Calculated properties

RPBE//rev-vdW-DF2 gives H₂O(ads) → OH(ads) + H(ads) on MeCp-covered Ru(0001) (1.9 MeCp/nm²) (surface cell area 1.59 nm²) (remark: the clean surface's cell may differ in width) a transition-state destabilization relative to the clean surface, both energies referenced to the gas (positive = less stable) of -0.01 eV.

optB88-vdW//rev-vdW-DF2 predicts that the surface step Ru(C₆H₆)* → Ru* + C₆H₆* on the Al-terminated (100) facet of RuAl at 9.3 Al/nm² precoverage (surface cell area 1.07 nm²) (remark: the same calculation in rev-vdW-DF2 missed its lab check on clean surfaces' barriers; only an estimate, as no saddle converged; it binds differently on the clean surface; the clean surface's value is doubtful) has a transition-state destabilization relative to the clean surface, both energies referenced to the gas (positive = less stable) of -1.83 eV.

rev-vdW-DF2 gives the reaction AlH3(N(CH3)3)* → AlH2(N(CH3)3)* + H* on Al/Ni-terminated NiAl(110) precovered with 3.7 (Cp) per nm² (1.64 nm² cell) (remark: this method missed its lab check on clean surfaces' barriers; the layer rearranges into a higher form than its reference, and a lower one may exist; the clean surface's cell may differ in width) a transition-state destabilization relative to the clean surface, both energies referenced to the gas (positive = less stable) of 0.86 eV.

r2SCAN+rVV10//rev-vdW-DF2 predicts that the reaction SiH3N(CH3)2* → N(CH3)2* + SiH3* on Si-terminated CoSi2(111) precovered with 3.4 acac per nm² (1.49 nm² cell, acac: acetylacetonate) (remark: the same calculation in rev-vdW-DF2 missed its lab check on clean surfaces' barriers; the layer has a lower arrangement that the search missed; the surface itself rearranges; counts from the reactant's rearranged layer; the top may be too high, as its layer is in a higher form than the reactant's; it binds differently on the clean surface; the clean surface's cell may differ in width; the clean surface's value is doubtful) has a transition-state destabilization relative to the clean surface, both energies referenced to the gas (positive = less stable) of 1.68 eV.

RPBE//rev-vdW-DF2 predicts that the reaction Ir(acac)3* → Ir(acac)2* + acac* on Ir(111) precovered with 3.7 CH3 per nm² (1.61 nm² cell, acac: acetylacetonate) (remark: the clean surface was searched harder than the layer; DFT didn't follow the whole path; the clean surface's value is doubtful) has a transition-state destabilization relative to the clean surface, both energies referenced to the gas (positive = less stable) of 2.15 eV.

r2SCAN+rVV10//rev-vdW-DF2 gives the reaction CH3CH2OH* → CH3CH2O* + H* on Mo(110) precovered with 2.9 (CH3)3CN per nm² (1.75 nm² cell) (remark: the same calculation in rev-vdW-DF2 missed its lab check on clean surfaces' barriers; the clean surface's cell may differ in width) a transition-state destabilization relative to the clean surface, both energies referenced to the gas (positive = less stable) of 0.47 eV.

r2SCAN+rVV10//rev-vdW-DF2 predicts that the reaction Rh(MeCp)(chd)* + H* → Rh(chd)* + MeCpH* on Rh(211) precovered with 11.2 H per nm² (1.78 nm² cell, MeCpH: 1-methylcyclopentadiene, chd: 1,3-cyclohexadiene) (remark: the same calculation in rev-vdW-DF2 missed its lab check on clean surfaces' barriers; the clean surface's value is doubtful; the barrier may be too low, as DFT didn't follow the whole path; only an estimate, as no saddle converged; the slab's lower magnetic state isn't used; the clean surface's cell may differ in width) has a transition-state destabilization relative to the clean surface, both energies referenced to the gas (positive = less stable) of 0.83 eV.

optB88-vdW//rev-vdW-DF2 gives the reaction Al(C2H5)3* → Al(C2H5)2* + C2H5* on Al-terminated γ-TiAl(110) precovered with 7.3 Br per nm² (1.37 nm² cell) (remark: the same calculation in rev-vdW-DF2 missed its lab check on clean surfaces' barriers; the layer has a lower arrangement that the search missed; the saddle has no imaginary mode on a rigid slab; the surface itself rearranges; may include a further rebuilding of the surface; the saddle is mainly another motion than the bond's breaking; the clean surface's value is doubtful; it binds differently on the clean surface) a transition-state destabilization relative to the clean surface, both energies referenced to the gas (positive = less stable) of 0.04 eV.

optB88-vdW//rev-vdW-DF2 gives AlCl₃(ads) → AlCl₂(ads) + Cl(ads) over Cl-precovered (5.9 per nm²) Al/Rh-terminated RhAl(110) (surface cell area 1.01 nm²) (remark: the same calculation in rev-vdW-DF2 missed its lab check on clean surfaces' barriers; the saddle has no imaginary mode on a rigid slab; the layer rearranges into a higher form than its reference, and a lower one may exist) a transition-state destabilization relative to the clean surface, both energies referenced to the gas (positive = less stable) of 1.30 eV.

r2SCAN+rVV10//rev-vdW-DF2 predicts that the Mo₃Si(110) surface reaction MoOCl₄* → MoCl₄* + O* (Si-terminated slab, 8.9 at./nm² of preadsorbed Si) (surface cell area 1.35 nm²) (remark: the same calculation in rev-vdW-DF2 missed its lab check on clean surfaces' barriers; the surface itself rearranges; only an estimate, as no saddle converged; it binds differently on the clean surface) has a transition-state destabilization relative to the clean surface, both energies referenced to the gas (positive = less stable) of 1.91 eV.

r2SCAN+rVV10//rev-vdW-DF2 predicts that the reaction Ni(tmeda)Cl2* → Ni(CH3N(CH2)CH2CH2N(CH3)CH3)Cl2* + H* on Ni/Si-terminated NiSi(111) precovered with 2.6 H per nm² (1.54 nm² cell, tmeda: tetramethylethylenediamine) (remark: the same calculation in rev-vdW-DF2 missed its lab check on clean surfaces' barriers; only an estimate, as no saddle converged; may be bound too weakly, as this method favours another spin; it binds differently on the clean surface) has a transition-state destabilization relative to the clean surface, both energies referenced to the gas (positive = less stable) of 1.33 eV.

RPBE//rev-vdW-DF2 gives Ni(CH₂CHCH₂)₂* → Ni(CH₂CHCH₂)(CH₂CCH₂)* + H* on NiSi₂(111), Si-terminated, 5.2 CH₂CHCH₂ nm⁻² precoverage (surface cell area 1.15 nm²) (remark: the layer has a lower arrangement that the search missed; the surface itself rearranges; the search may have missed a lower arrangement of the layer; it binds differently on the clean surface) a transition-state destabilization relative to the clean surface, both energies referenced to the gas (positive = less stable) of 4.19 eV.

RPBE//rev-vdW-DF2 predicts that the surface reaction SiH₃Cl(ads) → SiH₃(ads) + Cl(ads) on Co/Si-terminated CoSi(100) initially covered with CO at 3.4 per nm² (surface cell area 1.17 nm²) (remark: the barrier may be too high, as the path starts above the reactants' lowest state; the clean surface's value is doubtful) has a transition-state destabilization relative to the clean surface, both energies referenced to the gas (positive = less stable) of 0.13 eV.